Computed values

formula  symmetry  system  theory  result
ferroelectric lithium niobate  R3c, No. 161  (0001) in-plane biaxial strain of -1%  PBEsol+DMFT  largest persistent d-electron local moment in the paramagnet 0.000 μ_B; largest unscreened (instantaneous) d-shell local moment 1.359 μ_B
Sc5Nb2O12  C2/m  on the lattice of La5Nb2O12  PBEsol+DMFT  largest persistent d-electron local moment in the paramagnet 0.178 μ_B; largest unscreened (instantaneous) d-shell local moment 1.403 μ_B; m*/m$_{band}$ 1.266
CsCl-type FeV  -  -  PBEsol+DMFT  largest persistent d-electron local moment in the paramagnet 0.945 μ_B; largest unscreened (instantaneous) d-shell local moment 1.940 μ_B; m*/m$_{band}$ 2.221
HfTi2C2  Immm  -  PBEsol+DMFT  largest persistent d-electron local moment in the paramagnet 0.061 μ_B; largest unscreened (instantaneous) d-shell local moment 1.504 μ_B; m*/m$_{band}$ 1.094
orthorhombic NiCoRuW  Pmmm, No. 47  (001) in-plane biaxial strain of +1%  PBEsol+DMFT  largest persistent d-electron local moment in the paramagnet 0.418 μ_B; largest unscreened (instantaneous) d-shell local moment 1.509 μ_B; m*/m$_{band}$ 1.558
tetragonal Ni$_4$W  I4/m, No. 87  -  PBEsol+DMFT  largest persistent d-electron local moment in the paramagnet 0.087 μ_B; largest unscreened (instantaneous) d-shell local moment 1.043 μ_B; m*/m$_{band}$ 1.372
cubic GaRh$_7$  Fm-3m, No. 225  keeping the Co$_7$Ga lattice  PBEsol+DMFT  largest persistent d-electron local moment in the paramagnet 0.070 μ_B; largest unscreened (instantaneous) d-shell local moment 1.304 μ_B; m*/m$_{band}$ 1.135
Ru3Cu  Pmmm  -  PBEsol+DMFT  largest persistent d-electron local moment in the paramagnet 0.208 μ_B; largest unscreened (instantaneous) d-shell local moment 1.601 μ_B; m*/m$_{band}$ 1.250
tetragonal SnRh$_2$Cr  I4/mmm, No. 139  -  PBEsol+DMFT  largest persistent d-electron local moment in the paramagnet 3.512 μ_B; largest unscreened (instantaneous) d-shell local moment 3.747 μ_B
MoAl2Cu  Pmmm  -  PBEsol+DMFT  largest persistent d-electron local moment in the paramagnet 0.163 μ_B; largest unscreened (instantaneous) d-shell local moment 1.750 μ_B; m*/m$_{band}$ 1.098
orthorhombic TiHf$_2$N$_3$  Immm, No. 71  -  PBEsol+DMFT  largest persistent d-electron local moment in the paramagnet 0.172 μ_B; largest unscreened (instantaneous) d-shell local moment 1.468 μ_B; m*/m$_{band}$ 1.169
trigonal Zn$_2$PdNi$_2$Ca  P-3m1, No. 164  -  PBEsol+DMFT  largest persistent d-electron local moment in the paramagnet 0.043 μ_B; largest unscreened (instantaneous) d-shell local moment 0.863 μ_B; m*/m$_{band}$ 1.163